When Hf2CoAl3 in P63/mmc is calculated with DFT-HSE06, the magnetic moment is 0.38 μB per atom. We ran DFT-PBEsol on Mn2ZnC in R-3m and found that its magnetic moment is 0.93 μB per atom. When iron chromium selenide (Fe2Cr3Se8) in #160 is calculated with DFT-PBEsol, the magnetic moment is 0.49 μB per atom. When intermetallic PuGa in #65 is calculated with DFT-PBEsol, the magnetic moment is 2.66 μB per atom. We ran TM on chromium selenide (Cr3Se4) in #2 (+3% (001) biaxial strain) and found that its magnetic moment is 0.00 μB per atom. We ran DFT-PBEsol on intermetallic FePd6Cu in #123 and found that its magnetic moment is 0.54 μB per atom. We ran DFT-r2SCAN on chromium nickel gold nitride (CrNi2AuN) in #123 (remark: not the ground state) and found that its magnetic moment is 0.69 μB per atom. When KPrS2 in R-3m is calculated with TM, the magnetic moment is 0.50 μB per atom. We ran rMS-RPBEl on L12 Ni3Fe (+1.5% (111) biaxial strain) and found that its magnetic moment is 1.30 μB per atom. Measurements on unstrained Ni3Fe (Cu3Au type, Pm-3m) find a saturation moment per atom of 1.2 μB (0 K, ordered state). When intermetallic CrFe5In2 in #139 is calculated with DFT-PBEsol, the magnetic moment is 1.26 μB per atom. When intermetallic CrIr3 in #221 is calculated with DFT-HSE06, the magnetic moment is 0.38 μB per atom. When Mn2AlGa in P4/mmm is calculated with DFT-PBEsol, the magnetic moment is 0.91 μB per atom. We ran DFT-r2SCAN on TaNb5W4Co2 in I4mm (on the lattice of TaNb5W4Mo2) and found that its magnetic moment is 0.26 μB per atom. When VFeIrNi in Pmmm (-0.5% biaxial strain in the (001) plane) is calculated with optB86b-vdW (remark: doubtful), the magnetic moment is 0.38 μB per atom. When yttrium titanium tantalum oxide (YTiTa2O8) in #3 is calculated with HSEsol, the magnetic moment is 0.08 μB per atom. When NaLi2MoF6 in R-3 is calculated with DFT-HSE06, the magnetic moment is 0.30 μB per atom. When manganese fluoride (MnF3) in #15 (parallel spin alignment) is calculated with DFT-PBEsol, the magnetic moment is 1.00 μB per atom. When GdNiP2 in P4/nmm is calculated with DFT-r2SCAN, the magnetic moment is 1.84 μB per atom. We ran rev-vdW-DF2 on vanadium platinum sulfide (VPt2S6) in #164 (P = 4 GPa) and found that its magnetic moment is 0.13 μB per atom. When Fe3Al2Si in P-3m1 is calculated with DFT-r2SCAN (remark: doubtful: the cells may be in different spin or electronic states, so their differences needn't come from the stated change), the magnetic moment is 0.18 μB per atom. When Ni8AgAu in P2/m is calculated with DFT-PBEsol, the magnetic moment is 0.48 μB per atom. We ran DFT-PBEsol on manganese copper carbide (Mn2CuC) in #166 (at the lattice parameters of Mn2ZnC) and found that its magnetic moment is 1.13 μB per atom. When intermetallic IrCo8 in #139 (P = 12 GPa) is calculated with DFT-r2SCAN, the magnetic moment is 1.74 μB per atom. When sodium molybdenum oxide (Na3MoO4) in #121 is calculated with DFT-r2SCAN, the magnetic moment is 0.12 μB per atom.